- Ti3MoCu2 (space group P4/mmm), (110) surface, 6.7 Å film: r2SCAN electronic DOS in a window of about ±0.2 eV centered on the Fermi energy 1.221 states/eV per atom
- YZn2Ga2 (100) (space group I4/mmm, #139), slab thickness = 8.1 Å: LDA electronic DOS in a window of about ±0.2 eV centered on the Fermi energy 0.436 states/eV per atom
- MgLa2Al (110) (space group Fm-3m, #225), slab thickness = 5.4 Å: r2SCAN+SOC electronic DOS in a window of about ±0.2 eV centered on the Fermi energy 1.432 states/eV per atom
- HfZrBiSb (11-20) (space group P-3m1, #164), slab thickness = 4.1 Å: LDA electronic DOS in a window of about ±0.2 eV centered on the Fermi energy 0.735 states/eV per atom
- BaRuZnP (space group P4/nmm, #129): optB88-vdW electronic DOS in a window of about ±0.2 eV centered on the Fermi energy 0.450 states/eV per atom
- ZrNbAlC (11-20) (space group P-6m2, #187), slab thickness = 4.8 Å: HSE06 electronic DOS in a window of about ±0.2 eV centered on the Fermi energy 0.398 states/eV per atom
- TaNb2W2Mo (space group Amm2), (010) surface, 6.8 Å film: r2SCAN electronic DOS in a window of about ±0.2 eV centered on the Fermi energy 0.948 states/eV per atom
- Mn2Fe3Pt2Ni3 (110) (space group P4mm, #99), slab thickness = 3.7 Å: PBEsol (remark: not the ground state) electronic DOS in a window of about ±0.2 eV centered on the Fermi energy 0.952 states/eV per atom, max. atomic spin moment ms 3.998 Bohr magnetons
- LaCoGeN (space group P4/nmm): PBEsol+SOC electronic DOS in a window of about ±0.2 eV centered on the Fermi energy 0.501 states/eV per atom
- Sc6RuGe2 (space group P-62m, #189): r2SCAN electronic DOS in a window of about ±0.2 eV centered on the Fermi energy 0.780 states/eV per atom
- ordered Sn1.5Ge2.5C (100) (space group Imm2, #44), slab thickness = 7.7 Å: PBEsol electronic DOS in a window of about ±0.2 eV centered on the Fermi energy 0.264 states/eV per atom
- NaPoSe2 (space group I4_1/amd, #141): LDA electronic DOS in a window of about ±0.2 eV centered on the Fermi energy 0.227 states/eV per atom